According to DFT (r2SCAN), Y4Ni2Pd in I-42d, no. 122 has an electron occupation of the 4d subshell per yttrium atom of 2.1, an Y 4d-band center vs. EF (occupied states) of -2.04 eV, an electron occupation of the 3d subshell per nickel atom of 8.9, a Ni 3d-band center vs. EF (occupied states) of -2.00 eV, an electron occupation of the 4d subshell per palladium atom of 9.3 and a Pd 4d-band center vs. EF (occupied states) of -3.76 eV. At the DFT (r2SCAN) level, Ba2AuGa7 in P4mm shows a ΔEf of -0.55 eV/atom. According to DFT (r2SCAN), Li4In3RhO8 in R-3m has a ⟨V_Bader⟩(Li) of 3.2 Å3, a ⟨V_Bader⟩(In) of 11.2 Å3, a ⟨V_Bader⟩(Rh) of 12.2 Å3 and a ⟨V_Bader⟩(O) of 13.6 Å3. According to r²SCAN+U shifted to the HSE06 gap, Co(VO)2(PO4)2 in P21/c, no. 14 has a n (λ = 589 nm, E at 13° to a) of 1.87, a refractive index along the b axis at 589 nm of 1.88 and a refractive index at 589 nm at 17° to the c axis of 2.12. At the DFT (r2SCAN) level, CaPt2Si2 in I4/mmm, no. 139 shows a shortest Si–Si bond length of 2.42 angstrom, a NN Pt–Si separation of 2.45 angstrom and a NN Ca–Si separation of 3.21 angstrom. At the r²SCAN+SOC level, C14H11NO3 in P21, no. 4 shows an energy separation of the spin-split valence bands of 0.00 meV and a spin splitting ΔCB of 0.00 meV. At the r²SCAN+rVV10 shifted to the HSE06 gap level, K2AcPuSe4 in P2/m shows a theoretical offset of the absorption onset above the band gap of 0.56 eV, a direct optical absorption onset E_onset at 10 μm⁻¹ of 3.78 eV, a direct-transition absorption coefficient α(589 nm) of 0.00 per μm and a theoretical maximum power conversion efficiency of a 0.5 μm thick solar cell from direct absorption of 7.4 %. According to DFT (r2SCAN), CaLa6In5 in Immm, no. 71 has an electron occupation of the 5p subshell per indium atom of 2.1 and an In 5p-band center vs. EF (occupied states) of -1.41 eV. At the DFT (r2SCAN) level, Ba2PdGa5 in Cmcm, no. 63 shows a main component Vzz of the EFG tensor at Pd of 15.6 ×10²¹ V/m², an electric field gradient asymmetry η at the palladium nucleus of 0.20, a magnitude of the Pd quadrupole coupling constant of 249 MHz and a maximum palladium nuclear quadrupole resonance (NQR) frequency of 74.1 MHz. According to DFT (r2SCAN), Hf6Co5 in Immm, no. 71 has a Hf 5d partial density of states at the Fermi level per eV per Hf atom of 0.56 and a Co 3d partial density of states at the Fermi level per eV per Co atom of 0.23. At the r²SCAN shifted to the HSE06 gap level, Ba3P6O6N8 in P-3 shows a static refractive index n(0) of 1.87, an ion-clamped dielectric constant of 3.50, an optical constant n at 589 nm of 1.89, a birefringence Δn at long wavelengths of 0.002, a birefringence (λ = 589 nm) of 0.004 and an Abbe value of 54. At the r²SCAN+rVV10 level, CaInSb in Cmcm, no. 63 shows a main component Vzz of the EFG tensor at Ca of 0.67 ×10²¹ V/m², an electric field gradient asymmetry η at the calcium nucleus of 0.41, a magnitude of the Ca quadrupole coupling constant of 0.659 MHz, a maximum calcium nuclear quadrupole resonance (NQR) frequency of 0.139 MHz, a main component Vzz of the EFG tensor at In of 14.4 ×10²¹ V/m² and an electric field gradient asymmetry η at the indium nucleus of 0.84. According to DFT (r2SCAN), Sc5P4Se in I4/m, no. 87 has a volume-normalized absorption cross section of a small nanosphere in water (400–700 nm) of 12 μm²/μm³ and a volume-normalized absorption cross section of a small nanosphere in water (700–1350 nm) of 5.8 μm²/μm³. According to r²SCAN+U, AgCr3O8 in C2/m has an electron effective mass of 7.50 m_e. At the DFT (r2SCAN) level, Zr5Mn4Au in P4/mmm, no. 123 shows a modulus of rigidity of 42.5 GPa, an elastic modulus (E) of 110 GPa, a Poisson's ratio of 0.30, a theoretical density of 7.57 g/cc, an inverse volume compressibility of 90.8 GPa and a universal anisotropy index A^U of 1.4. At the r²SCAN+rVV10 level, Ba2MgS3 in Pnma, no. 62 shows a second-order elastic constant C11 of 85.9 GPa, a second-order elastic constant C12 of 25.1 GPa, a second-order elastic constant C13 of 27.1 GPa, a second-order elastic constant C22 of 82.1 GPa, a second-order elastic constant C23 of 35.0 GPa and a second-order elastic constant C33 of 85.0 GPa.